Calculated properties

r²SCAN+rVV10 run on In3Hg8K3 (Immm, no. 71), (013) surface finished: work function Φ = 3.1 eV
r²SCAN run on ZrCrSi (Pnma), (110) surface finished: work function Φ = 3.9 eV
r²SCAN run on Fe5CoAl6 (P2/m), (121) surface finished: work function Φ = 4.7 eV
GGA-PBEsol run on La6As5Se (C2/m, no. 12), (10-1) surface finished: work function Φ = 3.3 eV
r²SCAN run on C15 Laves phase Ir2Ce, (311) surface finished: work function Φ = 3.4 eV
r²SCAN run on Bi3Rh2 (P63/mmc, no. 194), (11-20) surface finished: work function Φ = 4.4 eV
r²SCAN run on Ru2TaZr (P4/mmm, no. 123), (114) surface finished: work function Φ = 3.8 eV
r²SCAN run on Al2Ga2Mn3 (C2/m, no. 12), (112) surface finished: work function Φ = 4.4 eV
r²SCAN run on Tl7S5 (C2/m), (31-1) surface finished: work function Φ = 4.4 eV
r²SCAN run on Mn3FeGe2 (Amm2), (010) surface finished: work function Φ = 4.3 eV
r²SCAN run on Pt3Ti2 (Cmcm, no. 63), (101) surface finished: work function Φ = 4.2 eV
r²SCAN+rVV10 run on Pt5Sc6 (Immm, no. 71), (100) surface finished: work function Φ = 3.7 eV
r²SCAN run on Nb2HfScC4 (R-3m, no. 166), (01-18) surface finished: work function Φ = 3.7 eV
r²SCAN run on RuZr6O (P-1, no. 2), (1-11) surface finished: work function Φ = 3.1 eV
r²SCAN run on Mg6BaSi2 (C2/m, no. 12), (100) surface finished: work function Φ = 1.9 eV
r²SCAN run on Mo4Ta3Ti2 (I4/mmm, no. 139), (219) surface finished: work function Φ = 3.9 eV
r²SCAN run on ZrAu (P4/mmm), (101) surface finished: work function Φ = 4.1 eV
r²SCAN run on Pd6Pt3Ga (P21/m), (113) surface finished: work function Φ = 5.2 eV
r²SCAN run on ReWV2 (Fm-3m, no. 225), (311) surface finished: work function Φ = 4.0 eV
r²SCAN run on SrCu4As2 (R-3m), (11-20) surface finished: work function Φ = 3.8 eV
r²SCAN+rVV10 run on In3BiTe2 (I4/mmm, no. 139), (110) surface finished: work function Φ = 4.3 eV
r²SCAN run on AlIr3Pr2 (P63/mmc, no. 194), (10-12) surface finished: work function Φ = 2.9 eV
r²SCAN run on SnRh2Ba2 (Immm, no. 71), (114) surface finished: work function Φ = 2.2 eV
r²SCAN run on Co3Y2Si (R-3m, no. 166), (10-17) surface finished: work function Φ = 3.0 eV
GGA-PBEsol run on NiCaGe2 (Cmcm, no. 63), (111) surface, spin-restricted finished: work function Φ = 4.1 eV
r²SCAN run on Rh14Ra5B10 (Fmmm, no. 69), (001) surface finished: work function Φ = 2.5 eV
r²SCAN run on half-Heusler CoVSb, (110) surface finished: work function Φ = 4.4 eV
r²SCAN+rVV10 run on Pd3Te8 (R-3, no. 148), (11-20) surface finished: work function Φ = 4.8 eV
r²SCAN run on Zn6Pt5 (Immm, no. 71), (101) surface finished: work function Φ = 4.5 eV
r²SCAN run on Zn4Pt2La (P42/mnm, no. 136), (310) surface finished: work function Φ = 3.6 eV
r²SCAN run on CoMnP (Pnma, no. 62), (101) surface finished: work function Φ = 4.2 eV
r²SCAN run on IrAl3 (P63/mmc), (21-30) surface finished: work function Φ = 4.4 eV